DFT results

## SrRa<sub>3</sub>Te<sub>4</sub> in Cmmm, No. 65
r2SCAN+SOC results
spin-orbit-induced spin splitting in the valence band: 0.00 meV
valence-band spin-splitting constant: 0.00 eV Å
spin-orbit-induced spin splitting in the conduction band: 0.00 meV
linear spin-splitting coefficient of the conduction band: 0.00 eV Å

## Ga<sub>2</sub>Ru<sub>2</sub>Mg in P4/mbm, No. 127
r²SCAN results
volume-normalised absorption cross-section of a small spherical particle in water over 400–700 nm: 21 μm²/μm³
volume-normalised absorption cross-section of a small spherical particle in water over 700–1350 nm: 4.4 μm²/μm³

## MnFeZn6 in P4/mmm
r²SCAN results
μ_Mn: 3.59 Bohr magnetons
μ_Fe: 2.58 Bohr magnetons

## ordered ScHf<sub>0.25</sub>Zr<sub>0.75</sub> in C2/m, No. 12
r²SCAN results
V/N: 23.7 Å3/atom

## AlNdBa<sub>2</sub>O<sub>5</sub> in P2<sub>1</sub>, No. 4
r²SCAN results
Ba 5p electron count per atom (filled states): 5.9
centre of gravity of the occupied Ba 5p states with respect to the top of the valence band: -10.78 eV
Nd 5d electron count per atom (filled states): 1.4
centre of gravity of the occupied Nd 5d states with respect to the top of the valence band: -1.94 eV
Al 3p electron count per atom (filled states): 0.8
centre of gravity of the occupied Al 3p states with respect to the top of the valence band: -2.46 eV

## Bi<sub>6</sub>Ca<sub>4</sub>O<sub>13</sub> in Amm2, No. 38
r2SCAN+SOC results
spin-orbit-induced spin splitting in the valence band: 0.00 meV
valence-band spin-splitting constant: 0.09 eV Å
spin-orbit-induced spin splitting in the conduction band: 31 meV
linear spin-splitting coefficient of the conduction band: 0.86 eV Å

## Sc4NiRu2Sn in R-3m
r²SCAN results
volume-normalised absorption cross-section of a small spherical particle in water over 400–700 nm: 14 μm²/μm³
volume-normalised absorption cross-section of a small spherical particle in water over 700–1350 nm: 7.3 μm²/μm³

## InPt<sub>15</sub>Mg<sub>4</sub> in P4/mmm, No. 123
r²SCAN results
volume-normalised absorption cross-section of a small spherical particle in water over 400–700 nm: 13 μm²/μm³
volume-normalised absorption cross-section of a small spherical particle in water over 700–1350 nm: 4.2 μm²/μm³

## Sc2Ir3Zn in P-3m1
r²SCAN results
C11: 307 GPa
C12: 137 GPa
C13: 127 GPa
C33: 314 GPa
C44: 70.0 GPa
C14: -15.9 GPa

## Ru<sub>5</sub>Nb<sub>2</sub>ScB<sub>2</sub> in Cmmm, No. 65, 99Ru Mössbauer resonance
r²SCAN results
mean IS (vs. metallic Ru): -0.12 mm/s

## Sn<sub>3</sub>Pr<sub>5</sub> in P6<sub>3</sub>/mcm, No. 193
r²SCAN results
compression modulus: 53 GPa

## UHSe in P-6m2, No. 187
HSE results
calculated electronic band gap: 0.00 eV